Simulation summary

| crystal | space group | functional | volume per atom [Å³/atom] |
|---|---|---|---|
| monoclinic NbO2F | Cc | r2SCAN+rVV10 | 13.7 |
| hexagonal CsNbS2 (cesium niobium sulfide) | P63/mmc | r2SCAN | 22.6 |
| rhombohedral CaSnS2 (calcium tin sulfide) | R-3m | vdW-DF3-opt2 | 23.9 |
| tetragonal ZnSi2As2 | I41/amd | r2SCAN | 21.3 |